Within r2SCAN+rVV10, a chemically disordered alloy of In3TeSe3 in R-3m, #166 is found to have a mean nearest-neighbour In–Te distance of 2.97 Å and a mean nearest-neighbour In–Se distance of 2.86 Å. Within r2SCAN+U, a chemically disordered alloy of Sr2Co0.25Ca0.75WO6 in P-1, #2 is found to have a mean nearest-neighbour Co–O distance of 2.15 Å and a mean nearest-neighbour Ca–O distance of 2.28 Å. A random alloy of In0.233Y0.767Te in Fm-3m was studied in r2SCAN+rVV10, where its mean nearest-neighbour In–Te distance equals 3.19 Å and its mean nearest-neighbour Y–Te distance equals 3.10 Å. Within r²SCAN, a random alloy of Co0.5Fe0.5B in Pnma is found to have a mean nearest-neighbour Co–B distance of 2.12 Å and a mean nearest-neighbour Fe–B distance of 2.14 Å. Within r²SCAN, a chemically disordered alloy of MoxV1−xSi2 (x = 0.476) in P6_222, #180 is found to have a mean nearest-neighbour Mo–Si distance of 2.61 Å and a mean nearest-neighbour V–Si distance of 2.58 Å. Within r²SCAN, a random alloy of ZnSn0.5Si0.5P2 in I-42d is found to have a mean nearest-neighbour Sn–P distance of 2.50 Å and a mean nearest-neighbour Si–P distance of 2.28 Å. A chemically disordered alloy of MnxCo1−xPt3 (x = 0.5) in Pm-3m, #221 was studied in r²SCAN, where its mean nearest-neighbour Mn–Pt distance equals 2.76 Å and its mean nearest-neighbour Co–Pt distance equals 2.74 Å. Within r²SCAN, a chemically disordered alloy of ZnxMn1−xSe (x = 0.75) in F-43m, #216 is found to have a mean nearest-neighbour Zn–Se distance of 2.46 Å and a mean nearest-neighbour Mn–Se distance of 2.52 Å. Within r²SCAN, a random alloy of Cu2Hg0.5Co0.5SnS4 in I-42m is found to have a mean nearest-neighbour Hg–S distance of 2.55 Å and a mean nearest-neighbour Co–S distance of 2.30 Å. Within r²SCAN, a random alloy of BaMg1.5Ag0.5Ge2 in I4/mmm is found to have a mean nearest-neighbour Mg–Ge distance of 2.78 Å and a mean nearest-neighbour Ag–Ge distance of 2.77 Å. A random alloy of BaTi0.095Sn0.905O3 in Pm-3m was studied in r²SCAN, where its mean nearest-neighbour Ti–O distance equals 2.00 Å and its mean nearest-neighbour Sn–O distance equals 2.07 Å. Within r²SCAN, a chemically disordered alloy of AlxRu1−xP (x = 0.867) in F-43m, #216 is found to have a mean nearest-neighbour Al–P distance of 2.37 Å and a mean nearest-neighbour Ru–P distance of 2.28 Å. Within r²SCAN, a random alloy of YPd0.762Ni0.238Al in P-62m is found to have a mean nearest-neighbour Y–Pd distance of 2.95 Å, a mean nearest-neighbour Y–Ni distance of 2.89 Å, a mean nearest-neighbour Pd–Al distance of 2.72 Å and a mean nearest-neighbour Ni–Al distance of 2.64 Å. Within r²SCAN, a chemically disordered alloy of CaxY1−xMo6S8 (x = 0.25) in R-3, #148 is found to have a mean nearest-neighbour Ca–S distance of 2.98 Å and a mean nearest-neighbour Y–S distance of 2.93 Å. A chemically disordered alloy of ZrxV1−xO2 (x = 0.75) in P2_1/c, #14 was studied in r²SCAN, where its mean nearest-neighbour Zr–O distance equals 2.14 Å and its mean nearest-neighbour V–O distance equals 1.97 Å. Within r2SCAN+U, a chemically disordered alloy of LuVxCr1−xO3 (x = 0.75) in Pnma, #62 is found to have a mean nearest-neighbour V–O distance of 2.01 Å and a mean nearest-neighbour Cr–O distance of 2.00 Å.